Simulation summary

formula	system	method	remark	dissociation energy (T = 0 K) [eV]
gas-phase dissociation YCl3(py)⁺ → YCl3⁺ + pyridine	py: pyridine	ωB97M-V//ωB97X-D3(BJ)	not checked against measurements	2.61
the gas-phase dissociation WCl5(thf)⁺ → WCl4(thf)⁺ + Cl	thf: tetrahydrofuran	ωB97M-V//ωB97X-D3(BJ)	not checked against measurements; far from the other functionals	1.94
gas-phase dissociation Ti(GeH3)(NMe2)3⁺ → Ti(GeH3)(NMe2)2⁺ + NMe2	-	ωB97M-V//ωB97X-D3(BJ)	not checked against measurements; a ground state's spin is unsure	2.59
gas-phase dissociation Hf(NMe2)3(OSiH3)⁺ → Hf(NMe2)2(OSiH3)⁺ + NMe2	-	ωB97M-V//ωB97X-D3(BJ)	not checked against measurements	2.59
the gas-phase dissociation Co(SiH3)(CO)3⁻ (rearranged) → Co(CO)3 + SiH3⁻	-	ωB97M-V//ωB97X-D3(BJ)	not checked against measurements; unsure, as CCSD(T) disagrees; the double hybrid and the other functionals disagree	2.60
gas-phase dissociation MgCp(SiMe3)⁻ → MgCp⁻ + SiMe3	-	ωB97M-V//ωB97X-D3(BJ)	not checked against measurements; the ion is at best metastable	1.48